First-principles data

r²SCAN with a full core hole gives an O atom (neighbours Zn at 1.95 Å (which has 4 O), In at 2.16 Å (5 O), In at 2.17 Å (6 O), In at 2.47 Å (5 O)) in amorphous In-Zn-O with In:Zn = 5:1 (no defects, quench #5, broadening = 1 eV, energy calibrated to expt. ZnO peak) (remark: not checked against measurements; a learned potential made the glass) an O K-edge absorption intensity at the top of peak 1 of 3 (as a cross section) of 1.43 Mb, an oxygen K-edge photoabsorption cross section at peak 2 of 3 of 0.70 Mb and a σ_peak (O K-edge XAS, peak 3 of 3) of 0.46 Mb.

LAK with a full core hole on r²SCAN geometries gives an O atom (neighbours Zn at 1.86 Å (which has 4 O), Zn at 1.88 Å (4 O), In at 2.03 Å (4 O)) in non-crystalline In–Ga–Zn oxide with [In]:[Ga]:[Zn] = 5:1:6 (no defects, quench #5, broadening = 1 eV, energy calibrated to expt. ZnO peak) (remark: not checked against measurements; a learned potential made the glass) an O K-edge absorption intensity at the top of peak 1 of 3 (as a cross section) of 0.71 Mb, an oxygen K-edge photoabsorption cross section at peak 2 of 3 of 0.87 Mb and a σ_peak (O K-edge XAS, peak 3 of 3) of 0.98 Mb.

LAK with a full core hole on r²SCAN geometries predicts that an O atom (neighbours In at 2.09 Å (which has 5 O), In at 2.10 Å (5 O), In at 2.13 Å (5 O), In at 2.26 Å (5 O); 2.72 Å from the defect) at an O vacancy (charge 0; the missing O was bonded to 3 In and 2 Zn; nearest metals In at 1.5 Å, In at 2.3 Å, In at 2.4 Å, Zn at 2.4 Å and Zn at 2.5 Å) in non-crystalline In–Ga–Zn oxide with [In]:[Ga]:[Zn] = 4:1:1 (broadened by 1 eV, energy scale aligned to the experimental peak of ZnO) (remark: not checked against measurements; a learned potential made the glass) has an O K-edge absorption intensity at the top of peak 1 of 3 (as a cross section) of 1.06 Mb, an oxygen K-edge photoabsorption cross section at peak 2 of 3 of 0.85 Mb and a σ_peak (O K-edge XAS, peak 3 of 3) of 0.35 Mb.

r²SCAN with a full core hole predicts that an O atom (neighbours Zn at 1.89 Å (which has 3 O), In at 2.20 Å (6 O), In at 2.23 Å (6 O), In at 2.25 Å (6 O)) in amorphous In-Ga-Zn oxide (In:Ga:Zn = 3:1:1) (defect-free, quenched sample 5, 1 eV broadening, energy scale calibrated to ZnO's measured peak) (remark: not checked against measurements; a learned potential made the glass) has an O K-edge absorption intensity at the top of peak 1 of 2 (as a cross section) of 1.53 Mb and an oxygen K-edge photoabsorption cross section at peak 2 of 2 of 0.75 Mb.

r²SCAN with half a core hole gives an O atom (neighbours Zn at 2.07 Å (which has 4 O), In at 2.12 Å (5 O), In at 2.14 Å (6 O), In at 2.15 Å (5 O)) in amorphous In-Zn oxide (In:Zn = 2:1) (defect-free, quenched sample 4, 1 eV broadening, energy scale calibrated to ZnO's measured peak) (remark: not checked against measurements; a learned potential made the glass) an O K-edge absorption intensity at the top of peak 1 of 3 (as a cross section) of 0.97 Mb, an oxygen K-edge photoabsorption cross section at peak 2 of 3 of 0.97 Mb and a σ_peak (O K-edge XAS, peak 3 of 3) of 0.91 Mb.

r²SCAN with half a core hole predicts that an O atom (neighbours Zn at 1.92 Å (which has 4 O), In at 2.04 Å (5 O), In at 2.07 Å (6 O), Ga at 2.33 Å (5 O)) in non-crystalline In–Ga–Zn oxide with [In]:[Ga]:[Zn] = 2:1:1 (no defects, quench #6, broadening = 1 eV, energy calibrated to expt. ZnO peak) (remark: not checked against measurements; a learned potential made the glass) has an O K-edge absorption intensity at the top of peak 1 of 4 (as a cross section) of 0.97 Mb, an oxygen K-edge photoabsorption cross section at peak 2 of 4 of 1.00 Mb, a σ_peak (O K-edge XAS, peak 3 of 4) of 0.84 Mb and a peak absorption cross section σ_peak at the oxygen K edge (4th peak out of 4) of 0.54 Mb.

r²SCAN with half a core hole predicts that an O atom (neighbours Ga at 1.84 Å (which has 4 O), Ga at 1.87 Å (4 O), Zn at 2.00 Å (4 O), In at 2.34 Å (5 O)) in amorphous In-Ga-Zn oxide (In:Ga:Zn = 1:4:1) (defect-free, quenched sample 5, 1 eV broadening, energy scale calibrated to ZnO's measured peak) (remark: not checked against measurements; a learned potential made the glass) has an O K-edge absorption intensity at the top of peak 1 of 2 (as a cross section) of 1.09 Mb and an oxygen K-edge photoabsorption cross section at peak 2 of 2 of 1.03 Mb.

r²SCAN with half a core hole predicts that an O atom (neighbours Ga at 1.83 Å (which has 4 O), Ga at 1.85 Å (4 O), Ga at 1.86 Å (5 O); 2.79 Å from the defect) at an O vacancy (charge +2; the missing O was bonded to 2 Ga; nearest metals Ga at 2.5 Å, Ga at 2.9 Å, Ga at 3.2 Å, Ga at 3.4 Å and Ga at 3.6 Å) in amorphous Ga₂O₃ (broadened by 1 eV, energy scale aligned to the experimental peak of ZnO) (remark: not checked against measurements; a learned potential made the glass; includes a lasting rearrangement of the glass) has an O K-edge absorption intensity at the top of peak 1 of 3 (as a cross section) of 1.40 Mb, an oxygen K-edge photoabsorption cross section at peak 2 of 3 of 1.23 Mb and a σ_peak (O K-edge XAS, peak 3 of 3) of 0.86 Mb.

LAK with a full core hole on r²SCAN geometries predicts that an O atom (neighbours Ga at 1.81 Å (which has 4 O), Zn at 1.86 Å (4 O), Zn at 1.93 Å (4 O)) in non-crystalline In–Ga–Zn oxide with [In]:[Ga]:[Zn] = 1:1:4 (no defects, quench #6, broadening = 1 eV, energy calibrated to expt. ZnO peak) (remark: not checked against measurements; a learned potential made the glass) has an O K-edge absorption intensity at the top of peak 1 of 4 (as a cross section) of 0.95 Mb, an oxygen K-edge photoabsorption cross section at peak 2 of 4 of 0.94 Mb, a σ_peak (O K-edge XAS, peak 3 of 4) of 0.47 Mb and a peak absorption cross section σ_peak at the oxygen K edge (4th peak out of 4) of 0.48 Mb.

r²SCAN with half a core hole predicts that an O atom (neighbours Ga at 1.82 Å (which has 4 O), In at 2.15 Å (6 O), In at 2.16 Å (6 O), In at 2.56 Å (6 O)) in amorphous In-Ga-O with In:Ga = 2:1 (no defects, quench #5, broadening = 1 eV, energy calibrated to expt. ZnO peak) (remark: not checked against measurements; a learned potential made the glass) has an O K-edge absorption intensity at the top of peak 1 of 3 (as a cross section) of 1.00 Mb, an oxygen K-edge photoabsorption cross section at peak 2 of 3 of 0.80 Mb and a σ_peak (O K-edge XAS, peak 3 of 3) of 1.09 Mb.

r²SCAN with half a core hole predicts that an O atom (neighbours Ga at 1.86 Å (which has 4 O), Ga at 1.92 Å (5 O), In at 2.13 Å (5 O)) in non-crystalline In–Ga–Zn oxide with [In]:[Ga]:[Zn] = 1:3:2 (no defects, quench #7, broadening = 1 eV, energy calibrated to expt. ZnO peak) (remark: not checked against measurements; a learned potential made the glass) has a σ_peak of the O K-edge absorption (single peak) of 1.95 Mb.

r²SCAN with half a core hole gives an O atom (neighbours Zn at 2.04 Å (which has 4 O), Zn at 2.08 Å (4 O), In at 2.19 Å (4 O), In at 2.20 Å (6 O); 2.49 Å from the defect) at an O vacancy (charge +2; the missing O was bonded to 4 In; nearest metals In at 2.4 Å, In at 2.4 Å, In at 2.5 Å, In at 2.7 Å and Zn at 3.0 Å) in amorphous In-Zn oxide (In:Zn = 1:2) (1 eV broadening, energy scale calibrated to ZnO's measured peak) (remark: not checked against measurements; a learned potential made the glass; the structure isn't a minimum in HSE06) an O K-edge absorption intensity at the top of peak 1 of 2 (as a cross section) of 1.20 Mb and an oxygen K-edge photoabsorption cross section at peak 2 of 2 of 0.79 Mb.

r²SCAN with a full core hole predicts that an O atom (neighbours Zn at 1.98 Å (which has 4 O), Zn at 1.99 Å (5 O), In at 2.12 Å (6 O), In at 2.26 Å (5 O)) in non-crystalline In–Ga–Zn oxide with [In]:[Ga]:[Zn] = 3:1:2 (no defects, quench #6, broadening = 1 eV, energy calibrated to expt. ZnO peak) (remark: not checked against measurements; a learned potential made the glass) has an O K-edge absorption intensity at the top of peak 1 of 3 (as a cross section) of 1.15 Mb, an oxygen K-edge photoabsorption cross section at peak 2 of 3 of 0.76 Mb and a σ_peak (O K-edge XAS, peak 3 of 3) of 0.36 Mb.

r²SCAN with a full core hole gives an O atom (neighbours Ga at 1.87 Å (which has 4 O), Ga at 2.00 Å (5 O), In at 2.11 Å (4 O), In at 2.56 Å (5 O)) in amorphous In-Ga-O with In:Ga = 1:1 (no defects, quench #5, broadening = 1 eV, energy calibrated to expt. ZnO peak) (remark: not checked against measurements; a learned potential made the glass) an O K-edge absorption intensity at the top of peak 1 of 2 (as a cross section) of 0.85 Mb and an oxygen K-edge photoabsorption cross section at peak 2 of 2 of 0.95 Mb.

r²SCAN with half a core hole gives an O atom (neighbours Ga at 1.85 Å (which has 4 O), Zn at 2.04 Å (4 O), In at 2.07 Å (5 O); 1.38 Å from the defect) at an O vacancy (charge +2; the missing O was bonded to 2 In and 1 Ga; nearest metals Ga at 2.0 Å, In at 2.4 Å, In at 2.4 Å, Zn at 3.1 Å and Ga at 3.3 Å) in non-crystalline In–Ga–Zn oxide with [In]:[Ga]:[Zn] = 2:1:2 (broadened by 1 eV, energy scale aligned to the experimental peak of ZnO) (remark: not checked against measurements; a learned potential made the glass) an O K-edge absorption intensity at the top of peak 1 of 4 (as a cross section) of 0.87 Mb, an oxygen K-edge photoabsorption cross section at peak 2 of 4 of 1.03 Mb, a σ_peak (O K-edge XAS, peak 3 of 4) of 0.61 Mb and a peak absorption cross section σ_peak at the oxygen K edge (4th peak out of 4) of 0.72 Mb.

LAK with a full core hole on r²SCAN geometries gives an O atom (neighbours Ga at 1.83 Å (which has 4 O), Ga at 1.95 Å (6 O), Zn at 1.98 Å (5 O)) in non-crystalline In–Ga–Zn oxide with [In]:[Ga]:[Zn] = 1:2:1 (no defects, quench #8, broadening = 1 eV, energy calibrated to expt. ZnO peak) (remark: not checked against measurements; a learned potential made the glass) an O K-edge absorption intensity at the top of peak 1 of 3 (as a cross section) of 1.10 Mb, an oxygen K-edge photoabsorption cross section at peak 2 of 3 of 0.74 Mb and a σ_peak (O K-edge XAS, peak 3 of 3) of 0.40 Mb.

LAK with a full core hole on r²SCAN geometries gives an O atom (neighbours In at 2.10 Å (which has 5 O), In at 2.20 Å (5 O), In at 2.22 Å (6 O), In at 2.23 Å (6 O)) in amorphous In2O3 (defect-free, quenched sample 7, 1 eV broadening, energy scale calibrated to ZnO's measured peak) (remark: not checked against measurements; a learned potential made the glass) an O K-edge absorption intensity at the top of peak 1 of 4 (as a cross section) of 0.85 Mb, an oxygen K-edge photoabsorption cross section at peak 2 of 4 of 0.95 Mb, a σ_peak (O K-edge XAS, peak 3 of 4) of 0.47 Mb and a peak absorption cross section σ_peak at the oxygen K edge (4th peak out of 4) of 0.38 Mb.

r²SCAN with half a core hole predicts that an O atom (neighbours Zn at 1.96 Å (which has 4 O), In at 2.13 Å (5 O), In at 2.20 Å (6 O), Zn at 2.23 Å (5 O)) in amorphous In-Zn-O with In:Zn = 1:5 (no defects, quench #5, broadening = 1 eV, energy calibrated to expt. ZnO peak) (remark: not checked against measurements; a learned potential made the glass) has an O K-edge absorption intensity at the top of peak 1 of 5 (as a cross section) of 1.06 Mb, an oxygen K-edge photoabsorption cross section at peak 2 of 5 of 0.82 Mb, a σ_peak (O K-edge XAS, peak 3 of 5) of 0.68 Mb, a peak absorption cross section σ_peak at the oxygen K edge (4th peak out of 5) of 0.88 Mb and a peak absorption cross section σ_peak at the oxygen K edge (5th peak out of 5) of 0.43 Mb.

LAK with a full core hole on r²SCAN geometries predicts that an O atom (neighbours Zn at 1.89 Å (which has 4 O), Zn at 1.96 Å (4 O), Zn at 1.99 Å (4 O), Zn at 2.00 Å (4 O)) in amorphous Ga-Zn-O with Ga:Zn = 1:5 (no defects, quench #1, broadening = 1 eV, energy calibrated to expt. ZnO peak) (remark: not checked against measurements; a learned potential made the glass) has an O K-edge absorption intensity at the top of peak 1 of 2 (as a cross section) of 1.22 Mb and an oxygen K-edge photoabsorption cross section at peak 2 of 2 of 0.45 Mb.

LAK with a full core hole on r²SCAN geometries gives an O atom (of a hydroxyl; neighbours In at 2.13 Å (which has 6 O), In at 2.24 Å (6 O); H at 0.975 Å; 0.98 Å from the defect) at interstitial H (charge +1; as a hydroxyl; nearest metals In at 2.6 Å, In at 2.6 Å, In at 2.8 Å, Zn at 2.9 Å and Zn at 3.1 Å) in amorphous In-Zn-O with In:Zn = 1:1 (broadened by 1 eV, energy scale aligned to the experimental peak of ZnO) (remark: not checked against measurements; a learned potential made the glass) a σ_peak of the O K-edge absorption (single peak) of 1.24 Mb.

r²SCAN with a full core hole predicts that an O atom (neighbours Zn at 1.89 Å (which has 4 O), Zn at 1.91 Å (4 O), In at 2.13 Å (6 O)) in amorphous InGaZnO₄ with a low mass density of 5.53 g cm⁻³ (no defects, quench #8, broadening = 1 eV, energy calibrated to expt. ZnO peak) (remark: not checked against measurements; a learned potential made the glass) has an O K-edge absorption intensity at the top of peak 1 of 3 (as a cross section) of 0.91 Mb, an oxygen K-edge photoabsorption cross section at peak 2 of 3 of 0.84 Mb and a σ_peak (O K-edge XAS, peak 3 of 3) of 0.73 Mb.

r²SCAN with half a core hole predicts that an O atom (neighbours Ga at 1.85 Å (which has 4 O), Zn at 1.90 Å (4 O), Ga at 1.93 Å (3 O); 3.07 Å from the defect) at an O vacancy (charge 0; the missing O was bonded to 1 Ga and 2 Zn; nearest metals Zn at 1.6 Å, Ga at 1.6 Å, Zn at 2.1 Å, Zn at 3.3 Å and Ga at 3.3 Å) in amorphous In-Ga-Zn oxide (In:Ga:Zn = 1:1:2) (1 eV broadening, energy scale calibrated to ZnO's measured peak) (remark: not checked against measurements; a learned potential made the glass; includes a lasting rearrangement of the glass) has an O K-edge absorption intensity at the top of peak 1 of 3 (as a cross section) of 1.14 Mb, an oxygen K-edge photoabsorption cross section at peak 2 of 3 of 1.20 Mb and a σ_peak (O K-edge XAS, peak 3 of 3) of 0.41 Mb.

r²SCAN with a full core hole predicts that an O atom (of a hydroxyl; neighbours Ga at 1.88 Å (which has 4 O), Ga at 1.88 Å (4 O); H at 1.015 Å; 1.01 Å from the defect) at interstitial H (charge +1; as a hydroxyl; nearest metals Ga at 2.4 Å, Ga at 2.6 Å, Zn at 2.6 Å, Ga at 2.6 Å and Zn at 3.2 Å) in amorphous Ga-Zn-O with Ga:Zn = 2:1 (broadened by 1 eV, energy scale aligned to the experimental peak of ZnO) (remark: not checked against measurements; a learned potential made the glass) has a σ_peak of the O K-edge absorption (single peak) of 1.67 Mb.

r²SCAN with half a core hole gives an O atom (neighbours Ga at 1.83 Å (which has 5 O), Zn at 1.92 Å (4 O), Zn at 1.93 Å (3 O); 2.93 Å from the defect) at an O vacancy (charge 0; the missing O was bonded to 1 Ga and 3 Zn; nearest metals Zn at 1.4 Å, Zn at 1.8 Å, Zn at 1.8 Å, Ga at 3.2 Å and Zn at 3.2 Å) in amorphous Ga-Zn-O with Ga:Zn = 1:2 (broadened by 1 eV, energy scale aligned to the experimental peak of ZnO) (remark: not checked against measurements; a learned potential made the glass; includes a lasting rearrangement of the glass) an O K-edge absorption intensity at the top of peak 1 of 2 (as a cross section) of 1.35 Mb and an oxygen K-edge photoabsorption cross section at peak 2 of 2 of 0.45 Mb.